Calculated properties

Formula & Space group & Theory & Remark & Result \\
\hline
ordered MgS₀.₈Te₀.₂ & R3m & r2SCAN meta-GGA & - & hole effective mass mh* harmonically averaged over directions 0.481 m_0 \\
lithium tantalum osmium germanide LiTaOsGe & F4̄3m & r2SCAN meta-GGA & - & hole effective mass mh* harmonically averaged over directions 0.473 m_0 \\
InGa3Al2N6 & Cm & r2SCAN meta-GGA & - & hole effective mass mh* harmonically averaged over directions 0.529 m_0 \\
ordered MoSe₁.₅Te₀.₅ & P6̄m2 & SCAN+rVV10 & - & hole effective mass mh* harmonically averaged over directions 0.674 m_0 \\
ordered Zn₀.₂Cd₀.₈Se & I4̄ & r2SCAN meta-GGA & - & hole effective mass mh* harmonically averaged over directions 0.241 m_0 \\
CaLaNO & R3m & DFT (PBEsol) & doubtful & hole effective mass mh* harmonically averaged over directions 3.031 m_0 \\
CdBeZn2S4 & P3m1 & TM & doubtful: the cell isn't fully relaxed & hole effective mass mh* harmonically averaged over directions 0.603 m_0 \\
LiH₃SO & C2/m & r2SCAN+D3(BJ) & - & hole effective mass mh* harmonically averaged over directions 1.598 m_0; maximum phonon frequency at Γ (simulation cell) 3789 cm-1 \\
MgHe₂TiF₆ & Fm3̄m & r2SCAN meta-GGA & doubtful & hole effective mass mh* harmonically averaged over directions 3.103 m_0 \\
Sr4PbSe5 & I4/m & DFT (PBEsol) & - & hole effective mass mh* harmonically averaged over directions 0.361 m_0 \\
copper(I) tetrabromoaluminate & I4̄ & DFT (PBEsol) & doubtful & hole effective mass mh* harmonically averaged over directions 3.253 m_0 \\
Cd3ZnSe2Te2 & P3m1 & r2SCAN meta-GGA & - & hole effective mass mh* harmonically averaged over directions 0.293 m_0 \\
Ga₄BAs₅ & I4̄m2 & r2SCAN meta-GGA & - & hole effective mass mh* harmonically averaged over directions 0.140 m_0 \\
Sr₂CAs₂BrI & Cm & TASK & - & hole effective mass mh* harmonically averaged over directions 0.588 m_0 \\
AlGa₃TeSe₂S & Pm & rev-vdW-DF2 & - & hole effective mass mh* harmonically averaged over directions 0.340 m_0 \\
cesium barium bromide CsBaBr₃ & I4/mcm & DFT (PBEsol) & doubtful & hole effective mass mh* harmonically averaged over directions 1.675 m_0 \\
MgCd2HgSeTe3 & Cm & WC & - & hole effective mass mh* harmonically averaged over directions 0.142 m_0 \\
MgCd₃SeTe₃ & Cm & mBJ & - & hole effective mass mh* harmonically averaged over directions 0.470 m_0 \\
CaMnSe₂O₈ & C2/m & r2SCAN meta-GGA & doubtful & hole effective mass mh* harmonically averaged over directions 3.956 m_0 \\
BaSbAsO₆ & P312 & r2SCAN meta-GGA & doubtful & hole effective mass mh* harmonically averaged over directions 3.090 m_0 \\
scandium yttrium nitride ScYN₂ & Cmmm & r2SCAN meta-GGA & - & hole effective mass mh* harmonically averaged over directions 0.377 m_0 \\
zinc gallium tin nitride ZnGa₂SnN₄ & I4̄ & mBJ & - & hole effective mass mh* harmonically averaged over directions 0.442 m_0 \\
PbZn₄SeTe₄ & R3m & AM05 & - & hole effective mass mh* harmonically averaged over directions 0.322 m_0 \\
Li₂MgBr₂Cl₂ & Cmmm & DFT (PBEsol) & doubtful & hole effective mass mh* harmonically averaged over directions 0.841 m_0 \\
titanium platinum gallium antimonide Ti₂Pt₂GaSb & I4̄2d & r2SCAN meta-GGA & - & hole effective mass mh* harmonically averaged over directions 0.776 m_0 \\
MgLiAgTiSe₄ & I4̄ & HISS & - & hole effective mass mh* harmonically averaged over directions 1.139 m_0; polycrystalline shear modulus in the Voigt-Reuss-Hill approximation 12.45 GPa; VRH Young's modulus 33.95 GPa; elastic constant C11 54.70 GPa; elastic constant C12 34.45 GPa; elastic constant C13 35.96 GPa \\
CSi9 & I-4 & DFT (PBEsol) & - & hole effective mass mh* harmonically averaged over directions 0.351 m_0; polycrystalline shear modulus in the Voigt-Reuss-Hill approximation 72.17 GPa; VRH Young's modulus 177.4 GPa; elastic constant C11 190.3 GPa; elastic constant C12 60.35 GPa \\
beryllium cadmium mercury telluride BeCd₂HgTe₄ & I4̄2m & DFT (PBEsol) & - & hole effective mass mh* harmonically averaged over directions 0.161 m_0; polycrystalline shear modulus in the Voigt-Reuss-Hill approximation 18.31 GPa; VRH Young's modulus 48.44 GPa; elastic constant C11 60.84 GPa; elastic constant C12 37.60 GPa; elastic constant C13 37.74 GPa \\
LaAs₂O₄Br & P4/mmm & vdW-DF-cx & doubtful: the gap is so narrow that the bands may be inverted & hole effective mass mh* harmonically averaged over directions 0.972 m_0 \\
magnesium cadmium zinc sulfide MgCdZnS₃ & Cm & mTASK & - & hole effective mass mh* harmonically averaged over directions 0.624 m_0 \\
Cs₂KRbAu₂P₂ & Pm & r2SCAN meta-GGA & - & hole effective mass mh* harmonically averaged over directions 1.957 m_0; maximum phonon frequency at Γ (simulation cell) 300.4 cm-1; energy relative to the composition-weighted average of Cs₃RbAu₂P₂ and K₃RbAu₂P₂ in their Pm forms 11.74 meV per atom \\
MgCdSi₂P₄ & I4̄ & TASK & - & hole effective mass mh* harmonically averaged over directions 0.397 m_0 \\